First-principles data

According to r2SCAN meta-GGA, tetragonal Ag2BiGaS4 in I-4 (in the unit cell of Ag2BiGaSe4) has a low-frequency dielectric constant of 15.1.